CsCl-type PdMn, +2% equibiaxial strain in (110), other strain components zero; HISS (remark: not the ground state); calculated band gap 0.00 eV; vs experiment: unstrained PdMn (P4/mmm): band gap 0 eV (metallic, no gap)